First-principles data

formula & system & functional & remark & barrier to migrate 10 Å from its lowest site [eV] \\
\hline
densified glassy SiO$_{2}$ with a single Ni interstitial & in charge state +1, mean value across supercells & DFT (r2SCAN) & not checked against measurements; the glass is a bond-switching model & 0.75 \\
an extra Au atom in amorphous InGaZnO4 & charge +1, mean over cells & PBEsol on r²SCAN geometries & not checked against measurements; a learned potential made the glass & 2.35 \\